According to r²SCAN+rVV10, Y4PtAsTe2 (P2/m) has a reflectance dip wavelength of 710 nm and a reflectance R(λ_dip) of 19 %.
At the r²SCAN+rVV10 level, KGdPo2 (R-3m) shows a V_zz(K) of -0.72 ×10²¹ V/m², a η_Q(K) of 0.01, an abs(C_Q) for K of 1.05 MHz, a highest nuclear quadrupole resonance frequency of potassium of 0.523 MHz, a V_zz(Gd) of -0.044 ×10²¹ V/m² and a η_Q(Gd) of 0.61.
At the r2SCAN level, Li6O(AsO4)I (F-43m) shows an energy above the hull (EAH) of 23 meV/atom, an atomisation energy per atom of 4.07 eV per atom, a density of 3.44 g cm⁻³ and a formation energy E_f calculated with spin–orbit coupling (SOC) of -1.930 eV per atom.
According to r²SCAN+U, Na3CoCl6 (P-1) has an energy above the hull (EAH) of 69 meV/atom and a density of 2.34 g cm⁻³.
At the r2SCAN level, Y3Mg2Ir2PdZn (Amm2) shows a lightness (L*) of 79, a redness (a*) of 4, a CIELAB b* (+ yellow, − blue) of 0.00 and a chroma in the CIE L*a*b* colour space of 4.
According to r2SCAN, Mg2Ag5Ga4 (Immm) has a per-atom electron population of the occupied Ag(4d) states of 9.8, a normalized first moment of the occupied Ag 4d projected density of states about E_F of -5.34 eV, a per-atom electron population of the occupied Ga(4s) states of 1.4, a normalized first moment of the occupied Ga 4s projected density of states about E_F of -6.61 eV, a per-atom electron population of the occupied Ga(4p) states of 2.7 and a normalized first moment of the occupied Ga 4p projected density of states about E_F of -3.40 eV.
At the r2SCAN level, Na2CeSbS4 (P2/m) shows a size of the spin moment per cerium atom with spin-orbit interaction included of 0.98 μB.
Experimentally, FeBO3 (R-3c) has an ordered moment of 4.7 μB (for Fe, 77 K). According to HSE06, FeBO3 (P21/c) has a max. abs. magnetic moment per Fe atom (within atomic spheres) of 3.91 μB.